DFT results

According to r2SCAN on HSE06 geometries, Pt on Si's site next to S on Si's site in diamond cubic Si [Fd-3m] (charge +1, spin 1/2, about C1 symmetry, nucleus: Pt with 3 Si at 2.33 to 2.35 Å and 1 S at 2.45 Å, part of the defect and with the most spin) (remark: transition-metal guests' couplings missed their lab check; the orbital term is left out, and may be large; in a test radical the isotropic part was over 25% off the all-electron value) has a b(¹⁹⁵Pt) (A∥ = a_iso + 2b) of 273 MHz.